First-principles data

formula	symmetry	theory	calculated band gap [eV]	measured
cadmium niobate	Fd-3m	DD-r2SCANH with spin-orbit coupling	3.94	-
Ir16GaCa7O48	Cm	HSE	1.15	-
Sc3Sb2Se	C2/m	r²SCAN	0.00	-
La2Hf2O7	Cmc21	HSE	5.71	La2Hf2O7 (amorphous): optical gap = 5.18 eV (film, indirect, as-grown, transmittance Tauc plot)